Simulation summary

crystal; symmetry; functional; density of states at the Fermi energy [per eV per atom]
AuPdCa2; Fm-3m; r²SCAN; 0.51